First-principles data

| compound | space group | method | remark | energy of mixing from ScAsS4 and AlAsS4 in the I-4 structure [meV/atom] |
|---|---|---|---|---|
| Al1 As2 S8 Sc1 | P-4 | WC | doubtful: it includes the strain energy of another functional's geometry | 9.539 |